DFT results

Calculations on the aqueous cleavage of the Si-C bond of Si(OH)F2-CH2SiH3 (a cluster model of SiC or SiCO) by water (helped by NH3) (3 additional explicit water molecules, 1 M etchant, associative mechanism) with ωB97M-V/SMD//B3LYP-D4 (remark: this method missed its lab check) yield a Gibbs free energy barrier at 25 °C (largest rise from the reactants or any preceding minimum) of 136.8 kJ mol⁻¹, a log10 of the per-bond transition state theory rate in s⁻¹ at 25 °C in 1 M etchant of -11.2 and a per-bond log_10(k$_{TST}$/L mol⁻¹ s⁻¹) at 25 °C in the dilute limit of -10.1. With ωB97M-V/SMD//B3LYP-D4, we obtain for the aqueous cleavage of the Ge-O bond of Ge(GeH3)2(OH)-OGeH3 (a cluster model of germanium's native oxide) by acid hydrolysis with H3O⁺ (3 additional explicit water molecules, 1 M etchant, associative mechanism) (remark: this method missed its lab check) a Gibbs free energy barrier at 25 °C (largest rise from the reactants or any preceding minimum) of 30.9 kJ mol⁻¹, a log10 of the per-bond transition state theory rate in s⁻¹ at 25 °C in 1 M etchant of 7.4 and a per-bond log_10(k$_{TST}$/L mol⁻¹ s⁻¹) at 25 °C in the dilute limit of 7.4. Calculations on neutral aqueous hydrolysis of Zr(OH)F$_{2}$–OZr(OH)$_{3}$ (a cluster mimicking ZrO$_{2}$) at the Zr–O bond (neat H₂O, hydrolytic route, 3 added explicit H₂O) with r2SCAN-D4/SMD//B3LYP-D4 (remark: this method missed its lab check; the metal has fewer neighbors than in many solids, so may react far more easily than its film; the metal may hold too few waters; ωB97M-V's barriers on metals are below measured ones; forms with a further bridge, which can be much lower, were left out) yield a Gibbs free energy barrier at 25 °C (largest rise from the reactants or any preceding minimum) of 46.0 kJ mol⁻¹ and a base-10 logarithm of the per-bond Eyring rate (s⁻¹) in neat water at 25 °C of 4.7. Calculations on the aqueous cleavage of the Si-P bond of SiH2(OH)-PH2 (a cluster model of phosphorus-doped silicon) by water (helped by NH3) (3 additional explicit water molecules, 1 M etchant, associative mechanism) with r2SCAN-D4/SMD//B3LYP-D4 (remark: this method missed its lab check) yield a Gibbs free energy barrier at 25 °C (largest rise from the reactants or any preceding minimum) of 43.3 kJ mol⁻¹ and a log10 of the per-bond transition state theory rate in s⁻¹ at 25 °C in 1 M etchant of 5.2. With r2SCAN-D4/SMD//B3LYP-D4, we obtain for the aqueous oxidation of the Si-Si bond of Si(OH)3-SiH(SiH3)2 (a cluster model of silicon) by HO2⁻ (3 further explicit waters, etchant at 1 mol/L, multistep oxidation) (remark: this method missed its lab check) a Gibbs free energy barrier at 25 °C (largest rise from the reactants or any preceding minimum) of 36.2 kJ mol⁻¹ and a log10 of the per-bond transition state theory rate in s⁻¹ at 25 °C in 1 M etchant of 6.4. Calculations on the solution-phase Si-Si bond oxidation of SiF$_{3}$-SiH$_{2}$F (Si cluster model, oxidizer: H$_{2}$O$_{2}$, solvent: water) (explicit solvation by 3 extra H2O, etchant conc. 1 M, nonconcerted oxidation, alternate mechanism to the lowest found) with LC-ωPBE-D3(BJ)/SMD//B3LYP-D4 (remark: this method missed its lab check) yield a Gibbs free energy barrier at 25 °C (largest rise from the reactants or any preceding minimum) of 61.8 kJ mol⁻¹. Calculations on the aqueous cleavage of the Al-O bond of Al(OH)2(H2O)-OSi(OH)3 (a cluster model of a silicate of Al) by HBr (3 further explicit waters, etchant at 1 mol/L, its parts already together, a path on which the metal first binds the new group) with LC-ωPBE-D3(BJ)/SMD//B3LYP-D4 (remark: this method missed its lab check; the metal has fewer neighbors than in many solids, so may react far more easily than its film; the metal may hold too few waters; ωB97M-V's barriers on metals are below measured ones; forms with a further bridge, which can be much lower, were left out) yield a Gibbs free energy barrier at 25 °C (largest rise from the reactants or any preceding minimum) of 62.8 kJ mol⁻¹ and a log10 of the Eyring rate constant per bond (s⁻¹) at 25 °C and 1 M preassociated etchant of 1.8. With LC-ωPBE-D3(BJ)/SMD//B3LYP-D4, we obtain for Ge–O bond cleavage in Ge(OGeH$_{3}$)(OH)$_{2}$-OGeH$_{3}$ (a cluster model of GeO$_{2}$) by H$_{2}$O$_{2}$ in aqueous solution with the reagent's O–O bond left intact (3 additional explicit water molecules, 1 M etchant, associative mechanism) (remark: this method missed its lab check) a Gibbs free energy barrier at 25 °C (largest rise from the reactants or any preceding minimum) of 61.4 kJ mol⁻¹ and a log10 of the per-bond transition state theory rate in s⁻¹ at 25 °C in 1 M etchant of 2.0.